Q: What does HSE06 give for Au_{Mg} in monoclinic MgHfSi2O7 (C2) (1-in-4 replacement)?
A: The theoretical widest gap near the Fermi level is 2.541 eV, the theoretical gap between filled and empty levels is 2.459 eV, the net spin moment of the cell is 1 μB and the largest spin moment on one atom is 0.561 μB.